First-principles data

We ran rev-vdW-DF2//r2SCAN+rVV10 on bis(ethylcyclopentadienyl)ruthenium adsorbed on amorphous Al2O3 with 7.2 OH per nm² (1.11 nm² cell) (remark: not checked against measurements; includes a surface proton's move; one patch of a glass that a learned potential made; the slab has a lower form) and found that its E_ads of the molecule (negative = bound) is -0.99 eV.

We ran r2SCAN ΔSCF on r2SCAN+rVV10 geometries on a C atom (in C5H2F5O2; bonded to 2 C and O; one of 2 alike) of reacted hexafluoroacetylacetone (enol) (split into C5H2F5O2 (on Ti) and F (on Ti)) on clean TiN(100) surface (adsorption density 0.86 nm⁻²) (remark: its lab check passed, but had no case like this; other products may be lower) and found that its binding energy E_b of the carbon 1s level with respect to the Fermi energy after calibration to one experimental line is 287.09 eV.

We ran hybrid DFT (HSE06) on N on O's site in amorphous InGaZnO4 (cooled at 3 K/ps) (at an O site originally bonded to Zn at 1.97 Å, In at 2.10 Å, In at 2.27 Å, In at 2.45 Å) (remark: a learned potential made the glass; not checked against measurements, and a related check on crystals missed; one site in one model) and found that its reaction energy ΔE for V_O (charge 0) + ½N2 → filled site (charge -1) with E_F at the conduction band minimum (negative if favourable) is 0.52 eV and its reaction energy ΔE for V_O (charge +2) + ½N2 → filled site (charge -1) with E_F at the conduction band minimum (negative if favourable) is 0.57 eV.

We ran DFT (r2SCAN) on Cd replacing Si in α-quartz SiO2 (M_tot = 1 μ_B at q = +1, M_tot = 0 μ_B at q = 0) (remark: it has rearranged away from the named sites; the same atoms are lower as another defect; from an extrapolated curve; such barriers missed their lab check, and real ones can be far lower) and found that its classical thermal barrier for hole capture from the 1D configuration-coordinate model, starting charge state 0 is 0.01 eV and its non-radiative hole-capture barrier by Marcus theory, starting from charge state 0 is 0.02 eV.

When gas-phase fragmentation of the AsO(OH)2⁻ anion to AsO(OH)⁻ and neutral OH is calculated with ωB97M-V//ωB97X-D3(BJ) (remark: not checked against measurements), the ΔE_diss(0 K) is 3.96 eV.

We ran transition-state theory on optB88-vdW//r2SCAN+rVV10 on the reaction CoCp2 → C10H9Co* + H* (by C-H scission; CoCp2 = bis(cyclopentadienyl)cobalt) at a full inhibitor layer of acetic acid (bound by AcOH → C2H3O2* + ½ H2; 6.7 per nm²), less one molecule per cell, on bare Cu(111) surface (1.48 nm² surface unit cell, gas-phase pressure of 10 Pa) (remark: not checked against measurements; the inhibitors move aside, over an unknown barrier; with estimated vibrations) and found that its Arrhenius activation energy for reaction from the adsorbed state (250 °C) is 2.06 eV, its log10 of the first-order rate constant for reaction of the adsorbed species, in s⁻¹, at 250 °C is -8.6, its log10 of the backward rate constant (s⁻¹) at 250 °C is 8.3 and its log10 of the probability of reaction per gas-surface collision at 250 °C is -16.9.

When Br_Se in free-standing monolayer 1T-PtSe2 is calculated with hybrid DFT (HSE06) (remark: the spin is unsure; such sites, shapes and spins missed their lab check), the N_↑ − N_↓ (q = -1) is 2 μB.

When a vacant O site in hafnium oxide (HfO2) (Pca2_1) (charge -1, spin 1/2, on the O site with 4 Hf at a mean 2.18 Å, about C1 symmetry, nucleus: Hf with 6 O at 2.08 to 2.40 Å, with the most spin) is calculated with r2SCAN on HSE06 geometries (remark: the electron may be partly the host's own), the spin density integrated over the atom's Voronoi cell is 0.223 electrons.

We ran r2SCAN+rVV10//rev-vdW-DF2 on solid Sn(C5H10NO2)4 (C5H10NO2 has SMILES CCN(CC)C(=O)[O-]) (molecular crystal, space group C2/c, 2 formula units per primitive cell) (remark: the same calculation in rev-vdW-DF2 missed its lab check on differences between like compounds) and found that its ΔE_sub (static, no vibrations) is 218.7 kJ mol⁻¹ and its estimated sublimation enthalpy ΔH_sub at 298 K (static ΔE_sub − 2RT) is 213.8 kJ mol⁻¹.

When Ru (P63/mmc) (under a constant hydrostatic tension of 2 GPa, in tension along [0001], other stresses relaxed, stress and strain counted from the hydrostatic state) is calculated with DFT (r2SCAN) (remark: past the first instability in r2SCAN), the d(Ru–Ru) (most elongated Ru–Ru bond, tensile strain ε = 22.5%) is 3.018 Å.

We ran ωB97M-V/SMD//B3LYP-D4 on the aqueous cleavage of the Si-O bond of Si(OH)-O at a corner of the cube Si8O12, whose other corners bear H (a cluster model of SiO2) by HF2⁻ (3 further explicit waters, etchant at 1 mol/L, associative path) (remark: this method missed its lab check) and found that its electronic complexation energy (reactant complex minus separated reactants) is -48.2 kJ mol⁻¹, its electronic energy ΔE of the first TS (formation of the silicon-fluorine bond) with the isolated reactants as zero is -67.2 kJ mol⁻¹, its relative electronic energy of the adduct intermediate (separated reactants set to zero) is -70.7 kJ mol⁻¹, its electronic energy of TS2 (Si-O bond cleavage and H transfer) relative to the separated reactants is -16.9 kJ mol⁻¹ and its product complex (PC) electronic energy relative to infinitely separated reactants is -50.7 kJ mol⁻¹.

When gaseous Si(SiMe3)Cl2 (name: dichloro(trimethylsilyl)silicon) is calculated with ωB97M-V//ωB97X-D3(BJ), the Si 3p character of the excess-electron orbital in the relaxed anion is 57 %, the Si 3s character of the excess-electron orbital in the relaxed anion is 17 %, the Cl 3p character of the excess-electron orbital in the relaxed anion is 16 %, the C 2p character of the excess-electron orbital in the relaxed anion is 5 %, the fraction of the relaxed anion's excess-electron orbital outside the occupied free-atom shells is 4 % and the r_rms (added-electron orbital, anion at its optimized geometry) is 2.1 Å.

When C on Si's site next to a vacancy of Si in diamond cubic Si (Fd-3m) (in the lowest form on its migration path) is calculated with DD-r2SCAN (remark: a rival form or path lies close; the same calculation in r2SCAN missed its lab check), the algebraically smallest eigenvalue of P_ij, the elastic dipole tensor, in the -1 charge state with E_F at the valence-band edge (positive if the crystal expands) is -35.4 eV, the middle eigenvalue of the elastic dipole tensor, charge state -1, E_F at the valence band maximum (positive for lattice expansion) is -18.5 eV and the highest principal component of the elastic dipole tensor, P_max (charge state -1, Fermi level at the valence band maximum, positive for expansion of the host) is -4.5 eV.

When the reaction Si-O + HF → Si-F + H-O of one molecule with one Si-O bond in hybrid organosilica glass (SiCOH) with CH2 substituted for one in four bridging oxygens (simulation cell Si32C16O48H32) (at a typical Si–O–Si linkage of 144°, breaking bond 1.63 Å, target Si bonded to 4 O, leaving O to 2 Si) is calculated with r2SCAN+rVV10 (remark: this method missed its lab check on reaction energies; the glass is a bond-switching model), the energy of reaction from the separated gas molecule and glass, negative when energetically favored is 0.50 eV.

When N on O's site in amorphous Ga-Zn oxide (Ga:Zn = 1:1) (at an O site originally bonded to Ga at 1.83 Å, Ga at 1.88 Å, Zn at 1.99 Å) is calculated with DD-PBE0 (remark: a learned potential made the glass; not checked against measurements, and a related check on crystals missed; one site in one model), the reaction energy ΔE for V_O (charge 0) + ½N2 → filled site (charge -1) with E_F at the conduction band minimum (negative if favourable) is -1.65 eV and the reaction energy ΔE for V_O (charge +2) + ½N2 → filled site (charge -1) with E_F at the conduction band minimum (negative if favourable) is -4.04 eV.

We ran scalar-relativistic Hartree-Fock on an isolated pair of neutral Ti and Co atoms (lowest electronic state found, relative to the separate atoms) (remark: not checked against measurements) and found that its energy relative to the separated atoms at R = 0.5 Å is 1070.6 eV, its energy relative to the separated atoms at R = 0.6 Å is 540.7 eV, its energy relative to the separated atoms at R = 0.7 Å is 289.3 eV, its energy relative to the separated atoms at R = 0.8 Å is 165.2 eV, its energy relative to the separated atoms at R = 0.9 Å is 99.40 eV and its energy relative to the separated atoms at R = 1 Å is 61.64 eV.